Relaxed structures from a DFT study of these cases, among others:
- the reaction Ga(OCH3)* + F* + CH3OH(g) → Ga(OCH3)2* + HF(g) at the added Ga atom (originally bonded to 6 F) on GaF3(01-12) with one added GaF3 unit
- the reaction Ga(OCH3)2* + F* → GaF(OCH3)2(g) at the added Ga atom (originally bonded to 6 F) on GaF3(01-12) with one added GaF3 unit
- the reaction Ga* + 3 F* → GaF3(g) at the added Ga atom (originally bonded to 6 F) on GaF3(01-12) with one added GaF3 unit
- the reaction Ga* + 3 F* + 2 CH3OH(g) → GaF(OCH3)2(g) + 2 HF(g) at the added Ga atom (originally bonded to 6 F) on GaF3(01-12) with one added GaF3 unit
- the etch reaction GaF3(s) + 2 CH3OH(g) → GaF(OCH3)2(g) + 2 HF(g) of bulk GaF3 (R-3c)
- gaseous GaF(OCH3)2
- the reaction Ga(OCH3)* + F* + Si(CH3)3(OCH3)(g) → Ga(OCH3)2* + SiF(CH3)3(g) at the added Ga atom (originally bonded to 6 F) on GaF3(01-12) with one added GaF3 unit
- the reaction Ga* + 3 F* + 2 Si(CH3)3(OCH3)(g) → GaF(OCH3)2(g) + 2 SiF(CH3)3(g) at the added Ga atom (originally bonded to 6 F) on GaF3(01-12) with one added GaF3 unit

They can include metastable forms and reference structures, such as a clean host or a free molecule. Learned potentials proposed many of the starting structures, and made any amorphous part.

A slab (C2F145Ga49H6O2), relaxed in r2SCAN+rVV10 with the first 56 atoms held:
204
Lattice="14.2072 0 0 0.9766 14.1736 0 0 0 32.5" pbc="T T F"
F 6.819 0.623 6
F 13.922 0.623 6
F 3.511 4.167 6.001
F 10.614 4.166 6
F 7.306 7.71 6
F 14.411 7.71 6.001
F 3.999 11.253 6.001
F 11.103 11.253 6
F 2.131 0.551 7.268
F 9.235 0.551 7.268
F 4.355 1.89 7.332
F 11.459 1.89 7.331
F 5.927 4.095 7.269
F 13.031 4.095 7.268
F 1.047 5.433 7.332
F 8.151 5.433 7.331
F 2.62 7.638 7.269
F 9.723 7.638 7.268
F 4.843 8.977 7.332
F 11.947 8.977 7.331
F 6.415 11.182 7.269
F 13.519 11.181 7.269
F 1.536 12.52 7.332
F 8.639 12.52 7.331
Ga 0.254 0.226 7.605
Ga 7.357 0.226 7.605
Ga 4.05 3.77 7.606
Ga 11.153 3.77 7.605
Ga 0.742 7.313 7.606
Ga 7.846 7.313 7.605
Ga 4.538 10.857 7.606
Ga 11.642 10.857 7.605
Ga 3.792 0.278 8.02
Ga 10.896 0.278 8.02
Ga 0.484 3.821 8.02
Ga 7.588 3.821 8.02
Ga 4.28 7.365 8.02
Ga 11.384 7.365 8.02
Ga 0.973 10.908 8.02
Ga 8.076 10.908 8.02
F 7.137 2.047 8.249
F 14.241 2.047 8.249
F 2.252 3.317 8.225
F 9.355 3.317 8.225
F 3.829 5.591 8.25
F 10.933 5.591 8.249
F 6.048 6.86 8.226
F 13.151 6.86 8.225
F 7.626 9.134 8.249
F 14.729 9.134 8.25
F 2.74 10.403 8.226
F 9.844 10.403 8.225
F 4.318 12.678 8.249
F 11.421 12.678 8.249
F 6.536 13.947 8.225
F 13.639 13.947 8.225
F 4.575 3.445 9.465
F 11.67 3.443 9.464
F 1.242 7 9.489
F 8.353 6.995 9.465
F 5.07 10.529 9.458
F 12.141 10.564 9.499
F 1.751 14.072 9.463
F 8.852 14.084 9.468
F 3.411 0.881 9.708
F 10.524 0.864 9.716
F 7.215 4.424 9.71
F 14.325 4.405 9.715
F 3.939 7.969 9.713
F 11.016 7.981 9.695
F 7.715 11.518 9.71
F 14.793 11.516 9.701
F 2.953 11.511 10.819
F 5.761 0.891 10.854
F 12.87 0.88 10.87
F 1.014 2.219 10.892
F 8.114 2.248 10.876
F 2.468 4.406 10.861
F 9.565 4.433 10.869
F 4.851 5.776 10.88
F 11.916 5.774 10.856
F 6.271 7.998 10.905
F 1.518 9.311 10.88
F 8.598 9.338 10.877
F 10.061 11.54 10.917
F 5.296 12.874 10.865
F 12.402 12.866 10.929
F 13.375 7.954 10.96
Ga 0.462 0.448 11.216
Ga 7.565 0.474 11.221
Ga 4.273 4.01 11.218
Ga 11.371 4.005 11.22
Ga 8.064 7.558 11.226
Ga 4.75 11.093 11.205
Ga 0.992 7.526 11.278
Ga 11.86 11.093 11.297
Ga 11.603 7.553 11.443
Ga 1.208 11.086 11.442
Ga 4.022 0.47 11.474
Ga 11.12 0.47 11.492
Ga 0.723 3.994 11.485
Ga 7.82 4.024 11.478
Ga 4.532 7.552 11.489
Ga 8.309 11.115 11.482
F 2.214 0.038 11.823
F 9.306 0.063 11.84
F 3.738 2.297 11.844
F 10.825 2.302 11.832
F 6.016 3.588 11.833
F 13.117 3.572 11.822
F 7.511 5.849 11.841
F 2.762 7.058 11.788
F 9.793 7.109 11.774
F 4.22 9.386 11.844
F 11.289 9.369 11.815
F 13.63 10.646 11.831
F 6.496 10.685 11.817
F 0.92 12.918 11.834
F 7.996 12.945 11.838
F 0.431 5.801 11.858
F 0.087 1.045 13.014
F 7.172 1.126 12.987
F 3.9 4.642 12.993
F 11.006 4.626 13.001
F 0.812 8.076 13.042
F 7.82 8.19 13.036
F 4.377 11.747 12.968
F 11.568 11.663 13.093
F 4.555 0.129 13.237
F 11.654 0.17 13.247
F 1.275 3.622 13.24
F 8.356 3.679 13.237
F 11.87 7.14 13.223
F 8.835 10.784 13.233
F 1.825 10.865 13.186
F 5.071 7.229 13.255
F 12.247 9.437 14.339
F 2.44 0.985 14.401
F 9.535 1.084 14.447
F 13.391 4.486 14.418
F 8.674 6 14.419
F 6.739 11.691 14.394
F 13.893 11.828 14.4
F 4.835 2.437 14.496
F 11.936 2.436 14.498
F 6.264 4.569 14.459
F 1.707 5.906 14.503
F 2.998 8.177 14.502
F 5.363 9.534 14.506
F 9.093 13.117 14.49
Ga 0.639 0.724 14.716
Ga 7.738 0.736 14.681
Ga 4.461 4.243 14.684
Ga 11.587 4.239 14.692
Ga 4.951 11.324 14.651
Ga 8.28 7.776 14.759
F 13.69 7.027 14.883
Ga 1.235 7.686 14.89
Ga 12.108 11.279 14.866
F 2.009 13.08 14.867
F 14.759 9.531 14.964
Ga 1.404 11.268 15.006
Ga 4.241 0.671 15.082
Ga 11.319 0.688 15.1
Ga 0.993 4.222 15.076
Ga 8.079 4.246 15.077
Ga 11.972 7.702 15.056
Ga 4.771 7.775 15.111
F 10.096 8.03 15.126
Ga 8.531 11.343 15.082
F 3.283 10.858 15.312
F 6.096 0.288 15.398
F 13.2 0.292 15.425
F 2.842 3.759 15.419
F 9.929 3.818 15.378
F 6.626 7.308 15.399
F 8.043 9.484 15.399
F 10.336 10.895 15.371
F 4.784 12.982 15.44
F 11.824 13.059 15.401
F 0.545 2.377 15.492
F 7.595 2.41 15.454
F 4.319 5.914 15.46
F 11.483 5.886 15.544
F 12.754 10.78 16.541
F 3.799 1.193 16.686
F 10.992 1.265 16.715
F 0.57 4.789 16.675
F 7.752 4.871 16.671
O 1.14 8.07 16.735
F 4.467 8.308 16.747
F 12.524 8.3 16.713
F 8.085 11.877 16.682
O 1.103 11.02 16.823
Ga 14.111 9.496 17.121
H 2.44 6.622 17.45
H 14.51 12.79 17.598
H 2.087 12.62 17.695
C 1.677 7.291 17.838
C 1.131 12.102 17.779
H 0.878 6.714 18.296
H 2.126 7.98 18.549
H 1.035 11.672 18.774
F 13.956 9.511 18.854

A slab (C2F145Ga49H6O2), relaxed in r2SCAN+rVV10 with the first 56 atoms held:
204
Lattice="14.2072 0 0 0.9766 14.1736 0 0 0 32.5" pbc="T T F"
F 6.819 0.623 6
F 13.922 0.623 6
F 3.511 4.167 6.001
F 10.614 4.166 6
F 7.306 7.71 6
F 14.411 7.71 6.001
F 3.999 11.253 6.001
F 11.103 11.253 6
F 2.131 0.551 7.268
F 9.235 0.551 7.268
F 4.355 1.89 7.332
F 11.459 1.89 7.331
F 5.927 4.095 7.269
F 13.031 4.095 7.268
F 1.047 5.433 7.332
F 8.151 5.433 7.331
F 2.62 7.638 7.269
F 9.723 7.638 7.268
F 4.843 8.977 7.332
F 11.947 8.977 7.331
F 6.415 11.182 7.269
F 13.519 11.181 7.269
F 1.536 12.52 7.332
F 8.639 12.52 7.331
Ga 0.254 0.226 7.605
Ga 7.357 0.226 7.605
Ga 4.05 3.77 7.606
Ga 11.153 3.77 7.605
Ga 0.742 7.313 7.606
Ga 7.846 7.313 7.605
Ga 4.538 10.857 7.606
Ga 11.642 10.857 7.605
Ga 3.792 0.278 8.02
Ga 10.896 0.278 8.02
Ga 0.484 3.821 8.02
Ga 7.588 3.821 8.02
Ga 4.28 7.365 8.02
Ga 11.384 7.365 8.02
Ga 0.973 10.908 8.02
Ga 8.076 10.908 8.02
F 7.137 2.047 8.249
F 14.241 2.047 8.249
F 2.252 3.317 8.225
F 9.355 3.317 8.225
F 3.829 5.591 8.25
F 10.933 5.591 8.249
F 6.048 6.86 8.226
F 13.151 6.86 8.225
F 7.626 9.134 8.249
F 14.729 9.134 8.25
F 2.74 10.403 8.226
F 9.844 10.403 8.225
F 4.318 12.678 8.249
F 11.421 12.678 8.249
F 6.536 13.947 8.225
F 13.639 13.947 8.225
F 4.575 3.445 9.465
F 11.67 3.443 9.464
F 1.242 6.999 9.489
F 8.352 6.995 9.465
F 5.07 10.529 9.458
F 12.141 10.565 9.499
F 1.751 14.072 9.463
F 8.853 14.084 9.468
F 3.412 0.881 9.708
F 10.525 0.863 9.717
F 7.215 4.424 9.71
F 14.325 4.404 9.715
F 3.939 7.969 9.713
F 11.016 7.981 9.695
F 7.716 11.518 9.71
F 14.793 11.516 9.701
F 2.954 11.511 10.818
F 5.761 0.892 10.854
F 12.871 0.88 10.871
F 1.015 2.219 10.893
F 8.114 2.248 10.877
F 2.468 4.406 10.861
F 9.565 4.432 10.869
F 4.851 5.776 10.88
F 11.916 5.774 10.856
F 6.271 7.998 10.905
F 1.518 9.311 10.879
F 8.598 9.338 10.877
F 10.062 11.541 10.918
F 5.297 12.874 10.865
F 12.403 12.867 10.93
F 13.375 7.954 10.96
Ga 0.463 0.448 11.217
Ga 7.565 0.474 11.221
Ga 4.273 4.009 11.218
Ga 11.371 4.005 11.22
Ga 8.064 7.558 11.226
Ga 4.75 11.093 11.204
Ga 0.992 7.526 11.277
Ga 11.861 11.093 11.298
Ga 11.603 7.553 11.443
Ga 1.209 11.086 11.441
Ga 4.022 0.47 11.474
Ga 11.121 0.47 11.492
Ga 0.723 3.994 11.485
Ga 7.82 4.024 11.478
Ga 4.532 7.552 11.489
Ga 8.31 11.115 11.482
F 2.215 0.037 11.823
F 9.306 0.063 11.841
F 3.738 2.297 11.844
F 10.825 2.302 11.833
F 6.016 3.588 11.834
F 13.117 3.572 11.822
F 7.511 5.849 11.841
F 2.761 7.058 11.787
F 9.793 7.109 11.773
F 4.22 9.385 11.844
F 11.289 9.369 11.815
F 13.631 10.645 11.831
F 6.496 10.685 11.817
F 0.921 12.918 11.835
F 7.996 12.946 11.838
F 0.431 5.801 11.857
F 0.088 1.044 13.015
F 7.172 1.126 12.988
F 3.9 4.642 12.994
F 11.006 4.626 13.002
F 0.812 8.076 13.041
F 7.82 8.19 13.036
F 4.378 11.747 12.967
F 11.57 11.663 13.093
F 4.555 0.129 13.238
F 11.654 0.17 13.248
F 1.275 3.622 13.24
F 8.355 3.679 13.238
F 11.868 7.141 13.224
F 8.836 10.784 13.233
F 1.827 10.864 13.185
F 5.071 7.228 13.255
F 12.247 9.437 14.341
F 2.44 0.985 14.402
F 13.391 4.486 14.417
F 8.674 6 14.42
F 6.74 11.691 14.395
F 13.895 11.827 14.401
F 9.535 1.084 14.45
F 4.834 2.437 14.499
F 11.936 2.436 14.501
F 6.263 4.569 14.459
F 1.706 5.907 14.503
F 2.998 8.177 14.501
F 5.365 9.533 14.499
F 9.093 13.117 14.489
Ga 4.953 11.323 14.649
Ga 0.64 0.723 14.717
Ga 7.738 0.736 14.682
Ga 4.46 4.244 14.685
Ga 11.587 4.239 14.692
Ga 8.28 7.776 14.759
F 13.689 7.028 14.882
Ga 1.234 7.687 14.888
Ga 12.109 11.278 14.867
F 2.01 13.079 14.869
F 14.759 9.531 14.961
Ga 1.406 11.266 15.005
Ga 4.241 0.67 15.083
Ga 11.32 0.687 15.101
Ga 0.992 4.223 15.076
Ga 8.078 4.247 15.077
Ga 11.971 7.702 15.057
Ga 4.772 7.776 15.109
F 10.096 8.03 15.128
Ga 8.532 11.343 15.082
F 3.286 10.857 15.311
F 6.096 0.288 15.399
F 13.201 0.291 15.425
F 2.841 3.76 15.421
F 9.928 3.819 15.378
F 6.626 7.309 15.399
F 8.043 9.485 15.399
F 10.337 10.895 15.372
F 4.785 12.98 15.439
F 11.826 13.058 15.402
F 0.545 2.377 15.492
F 7.593 2.41 15.454
F 4.319 5.916 15.462
F 11.484 5.886 15.544
F 12.756 10.779 16.542
F 3.797 1.188 16.687
F 10.995 1.263 16.718
F 0.567 4.79 16.675
F 7.751 4.87 16.672
O 1.138 8.068 16.733
F 4.469 8.314 16.743
F 12.524 8.299 16.714
F 8.088 11.878 16.682
O 1.106 11.015 16.821
Ga 14.111 9.495 17.123
H 2.434 6.61 17.434
H 14.61 12.829 17.587
H 2.168 12.544 17.728
C 1.687 7.292 17.831
C 1.179 12.088 17.785
H 0.89 6.729 18.31
H 2.159 7.98 18.529
H 1.03 11.66 18.773
F 13.96 9.51 18.856

A slab (C2F145Ga49H6O2), relaxed in r2SCAN+rVV10 with the first 56 atoms held:
204
Lattice="14.2072 0 0 0.9766 14.1736 0 0 0 32.5" pbc="T T F"
F 6.819 0.623 6
F 13.922 0.623 6
F 3.511 4.167 6.001
F 10.614 4.166 6
F 7.306 7.71 6
F 14.411 7.71 6.001
F 3.999 11.253 6.001
F 11.103 11.253 6
F 2.131 0.551 7.268
F 9.235 0.551 7.268
F 4.355 1.89 7.332
F 11.459 1.89 7.331
F 5.927 4.095 7.269
F 13.031 4.095 7.268
F 1.047 5.433 7.332
F 8.151 5.433 7.331
F 2.62 7.638 7.269
F 9.723 7.638 7.268
F 4.843 8.977 7.332
F 11.947 8.977 7.331
F 6.415 11.182 7.269
F 13.519 11.181 7.269
F 1.536 12.52 7.332
F 8.639 12.52 7.331
Ga 0.254 0.226 7.605
Ga 7.357 0.226 7.605
Ga 4.05 3.77 7.606
Ga 11.153 3.77 7.605
Ga 0.742 7.313 7.606
Ga 7.846 7.313 7.605
Ga 4.538 10.857 7.606
Ga 11.642 10.857 7.605
Ga 3.792 0.278 8.02
Ga 10.896 0.278 8.02
Ga 0.484 3.821 8.02
Ga 7.588 3.821 8.02
Ga 4.28 7.365 8.02
Ga 11.384 7.365 8.02
Ga 0.973 10.908 8.02
Ga 8.076 10.908 8.02
F 7.137 2.047 8.249
F 14.241 2.047 8.249
F 2.252 3.317 8.225
F 9.355 3.317 8.225
F 3.829 5.591 8.25
F 10.933 5.591 8.249
F 6.048 6.86 8.226
F 13.151 6.86 8.225
F 7.626 9.134 8.249
F 14.729 9.134 8.25
F 2.74 10.403 8.226
F 9.844 10.403 8.225
F 4.318 12.678 8.249
F 11.421 12.678 8.249
F 6.536 13.947 8.225
F 13.639 13.947 8.225
F 4.573 3.447 9.468
F 11.673 3.442 9.461
F 1.247 6.993 9.481
F 8.352 6.996 9.466
F 5.069 10.529 9.458
F 12.141 10.564 9.5
F 1.749 14.073 9.465
F 8.853 14.083 9.467
F 3.411 0.881 9.709
F 10.525 0.864 9.716
F 7.212 4.424 9.709
F 14.327 4.403 9.716
F 3.94 7.967 9.714
F 11.021 7.975 9.701
F 7.715 11.518 9.71
F 14.791 11.518 9.7
F 2.952 11.512 10.818
F 5.76 0.892 10.852
F 12.872 0.88 10.874
F 1.014 2.218 10.897
F 8.114 2.249 10.874
F 2.468 4.407 10.866
F 9.564 4.433 10.861
F 4.849 5.777 10.886
F 11.92 5.777 10.863
F 6.271 7.997 10.911
F 1.517 9.312 10.866
F 8.599 9.338 10.876
F 10.062 11.541 10.919
F 5.297 12.874 10.865
F 12.402 12.867 10.929
F 13.374 7.954 10.954
Ga 0.463 0.447 11.221
Ga 7.564 0.475 11.219
Ga 4.273 4.009 11.222
Ga 11.37 4.007 11.213
Ga 8.066 7.559 11.226
Ga 4.75 11.094 11.204
Ga 0.991 7.525 11.259
Ga 11.861 11.094 11.297
Ga 1.208 11.085 11.438
Ga 4.022 0.47 11.474
Ga 11.12 0.471 11.491
Ga 0.723 3.993 11.489
Ga 7.82 4.024 11.474
Ga 4.531 7.553 11.492
Ga 11.606 7.555 11.458
Ga 8.309 11.116 11.48
F 2.215 0.037 11.826
F 9.305 0.064 11.839
F 3.737 2.296 11.846
F 10.825 2.304 11.829
F 6.017 3.588 11.835
F 13.116 3.573 11.82
F 7.512 5.849 11.84
F 2.757 7.063 11.788
F 9.794 7.109 11.779
F 4.216 9.387 11.842
F 11.292 9.373 11.822
F 13.631 10.646 11.831
F 6.495 10.685 11.816
F 0.922 12.916 11.837
F 7.995 12.946 11.837
F 0.432 5.803 11.855
F 0.09 1.038 13.022
F 7.169 1.128 12.985
F 3.904 4.638 13.001
F 11 4.635 12.987
F 0.806 8.087 13.019
F 7.82 8.192 13.034
F 4.375 11.747 12.967
F 11.571 11.663 13.096
F 4.553 0.131 13.239
F 11.654 0.165 13.245
F 1.276 3.621 13.242
F 8.352 3.677 13.234
F 11.869 7.174 13.248
F 8.835 10.786 13.231
F 1.822 10.856 13.184
F 5.049 7.233 13.265
F 2.436 0.974 14.415
F 9.534 1.09 14.435
F 13.393 4.479 14.404
F 8.675 5.997 14.408
F 12.259 9.448 14.384
F 6.738 11.691 14.391
F 13.893 11.818 14.409
F 4.825 2.438 14.507
F 11.943 2.431 14.47
F 6.264 4.563 14.48
F 1.718 5.904 14.483
F 2.982 8.189 14.548
F 5.358 9.53 14.488
F 9.093 13.12 14.485
Ga 4.952 11.318 14.649
Ga 0.635 0.721 14.728
Ga 7.739 0.739 14.677
Ga 4.456 4.246 14.696
Ga 11.588 4.23 14.668
Ga 1.227 7.675 14.844
Ga 8.284 7.775 14.755
F 13.707 7.004 14.873
Ga 12.099 11.297 14.874
F 1.994 13.071 14.889
F 14.76 9.504 14.959
Ga 1.404 11.251 15.004
Ga 4.242 0.666 15.086
Ga 11.316 0.699 15.093
Ga 0.992 4.228 15.081
Ga 8.084 4.247 15.075
Ga 11.986 7.719 15.104
Ga 4.775 7.773 15.129
F 10.089 8.022 15.149
Ga 8.526 11.345 15.079
F 3.282 10.86 15.311
F 6.099 0.288 15.397
F 13.194 0.297 15.433
F 2.833 3.761 15.428
F 9.935 3.804 15.361
F 6.633 7.301 15.393
F 8.039 9.488 15.393
F 10.331 10.9 15.37
F 4.785 12.975 15.439
F 11.815 13.076 15.402
F 0.544 2.381 15.498
F 7.598 2.411 15.456
F 4.319 5.918 15.465
F 11.478 5.872 15.518
F 12.733 10.821 16.557
F 3.81 1.173 16.697
F 10.989 1.298 16.702
F 0.537 4.83 16.659
F 7.794 4.878 16.674
F 1.117 7.996 16.696
F 8.092 11.888 16.679
F 4.511 8.34 16.753
O 12.546 8.252 16.82
O 1.101 10.943 16.81
Ga 14.049 9.478 17.112
H 13.168 6.395 17.591
H 2.228 12.449 17.673
H 14.661 12.714 17.708
C 12.489 7.208 17.847
C 1.254 11.978 17.807
H 11.463 6.851 17.91
H 12.78 7.662 18.79
H 1.205 11.51 18.787
F 14.071 9.516 18.857

A slab (C2F145Ga49H6O2), relaxed in r2SCAN+rVV10 with the first 56 atoms held:
204
Lattice="14.2072 0 0 0.9766 14.1736 0 0 0 32.5" pbc="T T F"
F 6.819 0.623 6
F 13.922 0.623 6
F 3.511 4.167 6.001
F 10.614 4.166 6
F 7.306 7.71 6
F 14.411 7.71 6.001
F 3.999 11.253 6.001
F 11.103 11.253 6
F 2.131 0.551 7.268
F 9.235 0.551 7.268
F 4.355 1.89 7.332
F 11.459 1.89 7.331
F 5.927 4.095 7.269
F 13.031 4.095 7.268
F 1.047 5.433 7.332
F 8.151 5.433 7.331
F 2.62 7.638 7.269
F 9.723 7.638 7.268
F 4.843 8.977 7.332
F 11.947 8.977 7.331
F 6.415 11.182 7.269
F 13.519 11.181 7.269
F 1.536 12.52 7.332
F 8.639 12.52 7.331
Ga 0.254 0.226 7.605
Ga 7.357 0.226 7.605
Ga 4.05 3.77 7.606
Ga 11.153 3.77 7.605
Ga 0.742 7.313 7.606
Ga 7.846 7.313 7.605
Ga 4.538 10.857 7.606
Ga 11.642 10.857 7.605
Ga 3.792 0.278 8.02
Ga 10.896 0.278 8.02
Ga 0.484 3.821 8.02
Ga 7.588 3.821 8.02
Ga 4.28 7.365 8.02
Ga 11.384 7.365 8.02
Ga 0.973 10.908 8.02
Ga 8.076 10.908 8.02
F 7.137 2.047 8.249
F 14.241 2.047 8.249
F 2.252 3.317 8.225
F 9.355 3.317 8.225
F 3.829 5.591 8.25
F 10.933 5.591 8.249
F 6.048 6.86 8.226
F 13.151 6.86 8.225
F 7.626 9.134 8.249
F 14.729 9.134 8.25
F 2.74 10.403 8.226
F 9.844 10.403 8.225
F 4.318 12.678 8.249
F 11.421 12.678 8.249
F 6.536 13.947 8.225
F 13.639 13.947 8.225
F 4.574 3.446 9.465
F 11.67 3.443 9.464
F 1.242 6.999 9.489
F 8.353 6.996 9.466
F 5.071 10.531 9.459
F 12.142 10.563 9.497
F 1.75 14.074 9.464
F 8.852 14.084 9.468
F 3.412 0.88 9.709
F 10.526 0.863 9.717
F 7.215 4.424 9.709
F 14.324 4.404 9.715
F 3.938 7.969 9.713
F 11.014 7.98 9.696
F 7.716 11.516 9.711
F 14.788 11.522 9.696
F 2.956 11.514 10.81
F 5.761 0.891 10.856
F 12.872 0.881 10.873
F 1.015 2.221 10.895
F 8.114 2.248 10.876
F 2.467 4.408 10.861
F 9.564 4.433 10.869
F 4.849 5.778 10.88
F 11.914 5.774 10.856
F 6.271 7.997 10.904
F 1.516 9.311 10.872
F 8.598 9.338 10.879
F 10.061 11.539 10.919
F 5.297 12.874 10.87
F 12.403 12.866 10.928
F 13.374 7.956 10.955
Ga 0.463 0.45 11.22
Ga 7.565 0.474 11.221
Ga 4.272 4.011 11.219
Ga 11.37 4.004 11.22
Ga 8.064 7.558 11.226
Ga 4.751 11.094 11.207
Ga 0.99 7.527 11.278
Ga 11.862 11.092 11.294
Ga 11.604 7.553 11.443
Ga 1.209 11.088 11.428
Ga 4.022 0.471 11.476
Ga 11.122 0.469 11.493
Ga 0.723 3.996 11.486
Ga 7.82 4.023 11.478
Ga 4.531 7.553 11.489
Ga 8.31 11.115 11.484
F 2.215 0.039 11.826
F 9.307 0.061 11.839
F 3.736 2.298 11.843
F 10.824 2.302 11.833
F 6.015 3.589 11.833
F 13.116 3.573 11.822
F 7.512 5.849 11.841
F 2.759 7.063 11.79
F 9.793 7.113 11.78
F 4.219 9.387 11.843
F 11.291 9.37 11.815
F 13.632 10.646 11.826
F 6.496 10.686 11.821
F 0.922 12.917 11.833
F 7.997 12.945 11.839
F 0.429 5.803 11.856
F 0.093 1.044 13.018
F 7.174 1.124 12.987
F 3.899 4.645 12.993
F 11.005 4.625 13.001
F 0.803 8.074 13.044
F 7.812 8.192 13.034
F 4.377 11.743 12.975
F 11.572 11.663 13.089
F 4.55 0.128 13.24
F 11.657 0.171 13.248
F 1.275 3.633 13.241
F 8.353 3.679 13.237
F 11.886 7.14 13.222
F 8.833 10.784 13.237
F 1.839 10.853 13.161
F 5.067 7.234 13.257
F 12.257 9.438 14.336
F 2.438 0.983 14.421
F 9.538 1.08 14.441
F 13.388 4.497 14.416
F 8.668 6 14.42
F 6.734 11.684 14.419
F 13.904 11.834 14.385
F 4.833 2.437 14.486
F 11.938 2.436 14.507
F 6.262 4.567 14.462
F 1.7 5.92 14.521
F 2.994 8.181 14.508
F 5.348 9.538 14.517
F 9.096 13.112 14.489
Ga 0.635 0.723 14.726
Ga 7.743 0.732 14.681
Ga 4.458 4.24 14.684
Ga 11.585 4.238 14.692
Ga 4.94 11.327 14.664
Ga 8.274 7.775 14.755
F 2.006 13.073 14.84
F 13.689 7.039 14.911
Ga 1.229 7.706 14.897
Ga 12.117 11.277 14.858
F 14.772 9.55 14.955
Ga 1.407 11.273 14.968
Ga 4.244 0.672 15.087
Ga 11.321 0.684 15.105
Ga 0.989 4.228 15.078
Ga 8.076 4.243 15.079
Ga 11.965 7.704 15.055
Ga 4.767 7.772 15.114
F 10.092 8.035 15.103
Ga 8.537 11.34 15.087
F 3.257 10.858 15.319
F 6.1 0.281 15.393
F 13.198 0.29 15.429
F 2.837 3.761 15.417
F 9.927 3.817 15.377
F 6.622 7.31 15.399
F 8.043 9.483 15.404
F 10.349 10.889 15.374
F 4.775 12.984 15.446
F 11.827 13.052 15.395
F 0.537 2.383 15.486
F 7.596 2.406 15.454
F 4.317 5.912 15.459
F 11.476 5.887 15.539
F 12.811 10.788 16.521
F 3.833 1.213 16.69
F 10.969 1.257 16.716
F 0.559 4.784 16.679
F 7.752 4.869 16.673
O 1.139 8.114 16.746
F 12.483 8.303 16.72
F 8.115 11.873 16.693
F 4.465 8.3 16.751
F 1.097 11.094 16.767
Ga 14.089 9.486 17.18
H 2.524 6.755 17.476
C 1.667 7.312 17.845
H 0.897 6.632 18.199
H 1.985 7.994 18.629
O 14.018 9.559 18.936
H 12.428 10.877 19.295
H 14.046 11.612 19.346
C 13.471 10.709 19.576
H 13.517 10.533 20.651
